{"formula": "Y2S3", "sg": "Fddd", "xc": "DD-RSH-CAM", "calculated band gap [eV]": 3.3, "experiment": "Y2S3 (monoclinic, P21/m): band gap = 2.58 eV"}
{"formula": "CsRbH4P2", "sg": "Pm", "xc": "PBEsol", "bulk modulus B [GPa]": 11}
{"formula": "CuCNSe", "sg": "P63mc", "xc": "r²SCAN", "hole effective mass mh* harmonically averaged over directions [m0]": 0.581}
{"formula": "Li3Nb3FeOs2Sn3", "sg": "Imm2", "xc": "N12-SX", "calculated band gap [eV]": 1.0}